Computed values

[TPSS] Ta2ReMoS8 [#25]: calculated band gap = 0.00 eV
[LDA] Cs2Pb2Cl3I3 [#115]: calculated band gap = 1.70 eV
[r²SCAN] K3B2Nb3O12 [P31m], +2.4% biaxial strain in the (0001) plane: calculated band gap = 2.33 eV
[PBE] In2GaAlSb4 [Pmm2], -3% uniaxial strain along [010]: calculated band gap = 0.00 eV
[PBEsol] ScHfCu2 [#123]: calculated band gap = 0.00 eV
[HSE06] SnGeSe2, isolated sheet, in-plane uniaxial ε = +3.2%, ⊥ shortest lattice translation (remark: doubtful: the k-points may have missed a band edge, or a crossing of bands): calculated band gap = 1.19 eV
[B3LYP] InGaAlP3 [#156], using the InGaAlAs3 cell parameters: calculated band gap = 1.75 eV
[PBE] WS2 [#194], +1.2% axial strain in the [11-20] direction: calculated band gap = 0.87 eV; vs observed: unstrained WS2 (2H, P63/mmc): band gap = 1.3 eV (bulk)
[WC] YSc5GaN7 [#8]: calculated band gap = 0.25 eV
[HSE06@PBE] InAl2GaPAs3 [#6], ε_biax = +0.5% in the (001) plane: calculated band gap = 1.80 eV
[LDA] Bi3SbSe3Te3 [#160], under +1.5% shear between [11-20] and [1-100] (remark: doubtful: the gap is so narrow that the bands may be crossed or inverted): calculated band gap = 0.10 eV
[r²SCAN] TiSnSSe3, isolated sheet, uniaxial Δa/a0 = +2%, with a the shortest lattice vector: calculated band gap = 0.00 eV